compound, symmetry, functional, remark, result
tetragonal strontium carbide, "P4_2/mnm, tetragonal", rev-vdW-DF2, -, lowest zone-center optical phonon frequency (negative if imaginary) -81.20 cm-1
monoclinic Ta2CrMn2Co, "C2/m, monoclinic", SevenNet-0 (machine-learned potential), -, atomic volume 13.2 Å³ per atom
tetragonal Ca2SnGeP4, "I-4, tetragonal", HSE06, -, atomic volume 25.0 Å³ per atom
rhombohedral Y4PdZn2Al, "R-3m, rhombohedral", PET-OMat-S (machine-learned potential), -, E_form -0.52 eV per atom
orthorhombic WCoCu, "Imm2, orthorhombic", PBEsol, -, B_0 266 GPa
trigonal Au2ZrCl6, "P-3m1, trigonal", LDA, doubtful: it includes the strain energy of another functional's geometry, E_form -0.98 eV per atom
orthorhombic TiW3CN3, "Amm2, orthorhombic", PBEsol, -, electrical resistivity at 300 K 22.7 uOhm cm
LaLuCu2O2Te2, P4mm, HSE06, -, lowest zone-center optical phonon frequency (negative if imaginary) 46.18 cm-1
NiRh2Al3, P-3m1, PET-OMat-S (machine-learned potential), doubtful: the cell is unstable against strain in DFT, single-crystal elastic constant C11 282.5 GPa; single-crystal elastic constant C12 141.0 GPa; single-crystal elastic constant C13 106.8 GPa; single-crystal elastic constant C33 320.2 GPa; single-crystal elastic constant C44 32.00 GPa
orthorhombic ordered Sn0.1Ge0.3Si0.6, "Imm2, orthorhombic", HSE06, -, theoretical bandgap energy 0.60 eV
tetragonal Cs4Ca2MgZnAs4, "I-42m, tetragonal", PBEsol, -, B_0 22 GPa
monoclinic Ag2InAlS2Se2, "C2, monoclinic", r²SCAN, -, lowest zone-center optical phonon frequency (negative if imaginary) 18.28 cm-1